Simulation summary

| Formula | Case | Method | Remark | ΔΔE_ads vs. clean surface (positive = weaker binding) [eV] |
|---|---|---|---|---|
| Ru(acac) adsorbed on Al-terminated RuAl(100) precovered with 7.4 Al per nm² | 1.61 nm² cell, acac: acetylacetonate | optB88-vdW//rev-vdW-DF2 | the same calculation in rev-vdW-DF2 missed its lab check on clean surfaces; the surface itself rearranges; the clean surface's cell may differ in width | -0.97 |
| MoCl4 on Si-terminated Mo3Si(110) with 14.8 H atoms per nm² preadsorbed | simulation cell of 1.35 nm² in the surface plane | RPBE//rev-vdW-DF2 | the same calculation in rev-vdW-DF2 missed its lab check on clean surfaces; an adsorbed state may be short-lived; it may split as it lands | 0.42 |
| MoO2Br2 on the Si-terminated (112) surface of tetragonal MoSi2 bearing 4.0 N(CH3)2 species per nm² | simulation cell of 1.24 nm² in the surface plane | r²SCAN+rVV10//rev-vdW-DF2 | the same calculation in rev-vdW-DF2 missed its lab check on clean surfaces; the surface itself rearranges; an adsorbed state may be short-lived | 0.14 |
| MoCl5 adsorbed on the Mo(321) surface precovered with 5.4 × 10^14 Al atoms/cm² | simulation cell of 1.11 nm² in the surface plane | r²SCAN+rVV10//rev-vdW-DF2 | the same calculation in rev-vdW-DF2 missed its lab check on clean surfaces; it may split as it lands; an adsorbed state may be short-lived; the clean surface was searched harder than the layer | 2.49 |
| SiCl4 adsorbed on Ru/Si-terminated CsCl-type RuSi(110) precovered with 16.5 Ru per nm² | simulation cell of 0.97 nm² in the surface plane | rev-vdW-DF2 | this method missed its lab check on clean surfaces; the program warned about an electronic state; it binds differently on the clean surface | -0.28 |
| CH2 adsorbed on CH2CHCH2-precovered Ir(111) with 2.9 CH2CHCH2 per nm² | simulation cell of 1.03 nm² in the surface plane | optB88-vdW//rev-vdW-DF2 | the same calculation in rev-vdW-DF2 missed its lab check on clean surfaces; an adsorbed state may be short-lived | 0.03 |
| HCOOH adsorbed on Ru(10-15) precovered with 5.9 C2H5 per nm² | 1.35 nm² cell | rev-vdW-DF2 | this method missed its lab check on clean surfaces; the layer rearranges into a higher form than its reference, and a lower one may exist; an adsorbed state may be short-lived; the layer has a lower arrangement that the search missed; the search may have missed a lower arrangement of the layer | 0.83 |
| AlH(CH3)2 adsorbed on Al/Co-terminated CoAl(110) precovered with 6.6 CH3 per nm² | 0.91 nm² cell | RPBE//rev-vdW-DF2 | the same calculation in rev-vdW-DF2 missed its lab check on clean surfaces; the layer rearranges into a higher form than its reference, and a lower one may exist; an adsorbed state may be short-lived; it may split as it lands | 1.41 |
| CH3CH(CH3)OH* on hfac-precovered Rh(111) (1.3 hfac/nm²) | 1.57 nm² cell, hfac: hexafluoroacetylacetonate | RPBE//rev-vdW-DF2 | the same calculation in rev-vdW-DF2 missed its lab check on clean surfaces; the clean surface's cell may differ in width | -0.22 |
| SiH3SiHSiH3 on Si-terminated CoSi2(111) with a preadsorbed PF3 density of 1.8 × 10¹⁴ cm⁻² | simulation cell of 1.12 nm² in the surface plane | rev-vdW-DF2 | this method missed its lab check on clean surfaces; an adsorbed state may be short-lived; a bond is so stretched that an adsorbate may be little more than its pieces | 0.42 |
| SiH3CH3 adsorbed on the mixed cobalt/silicon-terminated (100) face of CoSi already covered with 3.4 CH2CHCH2 species per square nanometer | simulation cell of 1.17 nm² in the surface plane | optB88-vdW//rev-vdW-DF2 | the same calculation in rev-vdW-DF2 missed its lab check on clean surfaces; the layer rearranges into a higher form than its reference, and a lower one may exist; it may split as it lands | 0.45 |
| TiI4 adsorbed on Al-terminated γ-TiAl(110) precovered with 8.8 CH3 per nm² | simulation cell of 1.37 nm² in the surface plane | rev-vdW-DF2 | this method missed its lab check on clean surfaces; the surface itself rearranges; the layer rearranges into a lower form than its reference; the layer has a lower arrangement that the search missed; the search may have missed a lower arrangement of the layer; may include a further rebuilding of the surface; the layer is metastable; it binds differently on the clean surface | 0.27 |